DFT results

According to r2SCAN+U, Ca8Cr3RhV4O24 (P-1) has a magnetisation of 0.00 T and a lead of parallel spins over the best other order of -21 meV per magnetic atom. According to r2SCAN, intermetallic Ir2MnSn (Fm-3m) has a magnetisation of 0.94 T, a size of the spin polarisation at Fermi level of 92 % and a lead of parallel spins over the best other order of 167.2 meV per magnetic atom. At the r2SCAN level, intermetallic Co5CdIn10 (P2/m) (remark: the magnetic order is undecided) shows a magnetisation of 0.12 T, a size of the spin polarisation at Fermi level of 48 % and a lead of parallel spins over the best other order of 2 meV per magnetic atom.